Computed values

crystal & symmetry & method & remark & directionally averaged hole effective mass (harmonic mean) [m_e] \\
\hline
rhombohedral Ge$_3$Si$_3$N$_8$ & R$\bar{3}$m & PBE & - & 0.837 \\
rhombohedral perovskite LaAlO$_3$ & - & LDA & doubtful & 1.609 \\